With r2SCAN, with a whole hole, we obtain for rhombohedral Hf6CrMn3Ga2N2 (R-3m) (element: N, hole: whole) (remark: may be 1 to 2 eV off in a magnet with no gap) a position of the first maximum in the first derivative of the full-core-hole N K-edge XAS spectrum of 397.0 eV, a position of the first N K-edge XANES peak (full core hole) of 402.3 eV and a N K-edge XANES main peak position with a full core hole of 402.3 eV.